First-principles data

breakdown of Rh(CH₂CHCH)(CO)₂* into Rh(CO)₂* and CH₂CHCH* on an Rh(111) surface carrying a preadsorbed O layer of 9.9 atoms per nm², supercell area of 1.01 nm²
functional: rev-vdW-DF2
remark: this method missed its lab check on clean surfaces' barriers; the layer rearranges into a higher form than its reference, and a lower one may exist; the search may have missed a lower arrangement of the layer
activation barrier from the adsorbed reactant: 1.48 eV
reverse activation barrier from the separately adsorbed products: 1.56 eV